First-principles data

BEEF-vdW run on tetragonal ordered In0.5Al0.5P [P-4m2, #115], biaxial ε∥ = +1%, (110) plane finished: volume = 23.8 Å³ per atom
MGGAC run on ferroelectric LiNbO3 [R3c], +1% biaxial strain in the (0001) plane finished: theoretical band gap = 4.15 eV [experimental value: unstrained LiNbO3 (R3c): band gap 4.0 eV (approximate value)]
LDA (VWN) run on monoclinic Sb4Se4TeS [P2/m, #10] (remark: doubtful: it includes the strain energy of another functional's geometry) finished: energy of mixing from Sb2Se2Te and Sb2Se2S in the R-3m structure = 20.16 meV/atom
LDA run on cubic HgY [Pm-3m, #221] finished: bulk modulus = 81 GPa
PBEsol run on tetragonal AgCuHgSiTe4 [I-4, #82] finished: formation energy = -0.07 eV per atom
MGGAC run on rutile SnO2 [P42/mnm] finished: theoretical band gap = 2.40 eV [experimental value: band gap 3.59 eV (rutile, direct forbidden)]
PET-OMat-S (machine-learned potential) run on cubic LuNi4Al [F-43m, #216] finished: bulk modulus = 149 GPa
r2SCAN+D3(BJ)-ATM run on triclinic MgBi4O8 [P-1, #2], biaxial ε∥ = -1%, (001) plane finished: volume = 14.9 Å³ per atom
vdW-DF2 run on Hf3TaRh2 [P4/mmm] finished: density of states within about 0.2 eV of the Fermi level = 0.735 states/eV per atom
sX-LDA run on tetragonal ordered Sc0.5In0.5N [P-4m2, #115], uniaxial strain ε = -0.75% along [001] finished: theoretical band gap = 1.90 eV
r2SCAN+SOC run on monoclinic Ba2N2Br [C2/c, #15], uniaxial strain ε = -0.8% along [100] finished: density of states within about 0.2 eV of the Fermi level = 0.452 states/eV per atom
SG4 run on rhombohedral CaTaN2 [R-3m, #166] finished: theoretical band gap = 0.00 eV